Calculated properties

Mn<sub>2</sub>NiLi<sub>2</sub>O<sub>6</sub> in C2/m was studied in DFT (r2SCAN) (remark: the magnetic order is undecided), where its net magnetization equals 0.00 μ_B/atom.

Within HSEsol, AgMg2InTe4 in P-42m is found to have a calculated band gap of 1.50 eV.